DFT results

With r2SCAN-D4//ωB97X-D3(BJ), we obtain for the gas-phase dissociation GaCl2(NH3) → GaCl2 + NH3 (remark: not checked against measurements) a bond dissociation energy at 0 K of 0.97 eV. Calculations on hexagonal yttrium copper silicide (YCuSi) [P6_3/mmc] (r2SCAN structure) with r2SCAN+SOC yield an average Fermi velocity of 4.43 ×10⁵ m/s. Calculations on a surface Si atom (bonded to 2 Si and 4 Ti, and to Si of the adsorbate; 0.2 Å below the adsorbate-free surface's top heavy atom) beside intact adsorbed trisilylamine on clean C54 TiSi2(001) surface (coverage 0.64 per nm²) with r2SCAN on r2SCAN+rVV10 geometries (remark: the thin slab distorts; the surface is metastable, as it has a lower form; at best metastable, as a reacted form is lower; a bond of the surface opens) yield a ground-state QTAIM charge of Si of -0.61 e and a Bader charge of Si with the core hole (hole charge included) of -1.30 e. With DFT-r2SCAN, we obtain for defect complex V_O + 2 H near the heterointerface of an amorphous HfO2 film on amorphous In2O3 (0.6 Å into the amorphous In2O3 from interface 1) (remark: one site in one model; a lower structure may be missing; the passivant doesn't stay bonded at the defect; includes a wider rearrangement of the stack; not checked against measurements) a binding energy, positive = bound, referenced to 2 separate H interstitial atoms 4.9 Å into the amorphous In2O3, at E_F = E_V(a-In2O3) of 0.34 eV and a binding energy relative to 2 separated H interstitials 4.9 Å deep in amorphous In2O3 (positive for binding), with the Fermi level at the a-In2O3 CBM of 0.34 eV. Calculations on an O atom (bonded to 1 In, 1 Ga and 2 Zn; 3.06 Å from the defect) at interstitial H (charge -1; as H on metal; nearest metals Zn at 1.8 Å, In at 2.0 Å, In at 2.4 Å, Ga at 2.7 Å and Ga at 2.7 Å) in amorphous InGaZnO4 (cooled at 3 K/ps) with LAK on r2SCAN geometries (remark: such values missed their lab check; a learned potential made the glass; usually not the lowest form at this charge) yield a ¹⁷O NMR quadrupolar coupling parameter C_Q of -2.38 MHz. Calculations on decomposition of adsorbed Co(CO)4 to adsorbed Co(CO)3 and adsorbed CO on Co/Si-terminated CoSi(100) with harmonic transition-state theory on optB88-vdW//rev-vdW-DF2 (remark: the same calculation in rev-vdW-DF2 missed its lab check on barriers; it probably has a faster way to split; no saddle was found on the path; a reactant or product has no intact minimum) yield a log10 of the site-normalized backward rate constant in s⁻¹ at unit coverages, 300 °C of -1.0. With RPBE on r2SCAN+rVV10 geometries, we obtain for single Ta atom on Se-deficient freestanding monolayer 1T-PtSe2, one Se atom removed from the top surface (remark: not checked against measurements; may not be converged; assumes that the spin changes freely; a lower state that displaces an atom of the sheet isn't counted; a site away from the opening is lower) a barrier to cross the sheet from its most stable binding site of 3.22 eV. Calculations on the reaction Ru(chd)* + O* → Ru(cyclo[CH2CHCHCHCHCH])* + OH* on Ru(10-15) (chd: 1,3-cyclohexadiene) with non-spin-polarized r2SCAN+rVV10//rev-vdW-DF2 in VASP (remark: the same calculation in rev-vdW-DF2 missed its lab check; these minima needn't be the lowest) yield a forward barrier height from the neighboring reactant-side minimum to the saddle point of 0.646 eV and a transition-state energy relative to the local minimum just after it on the reaction path of 0.315 eV.